DFT results

crystal	system	method	remark	shortest bond length Ru-Ru [Å]	longest bond length Ru-Ru [Å]	bond length Ru-Hf (to the adsorbate) [Å]
bare Ru(0001)	surface Ru atom (bonded to 9 Ru, and to Hf of the adsorbate; level with the adsorbate-free surface's top heavy atom) beside the adsorbed product of the step HfCl4 → HfCl3* + Cl*, coverage 0.99 per nm²	r2SCAN+rVV10	the product may have lower forms	2.58	2.79	2.53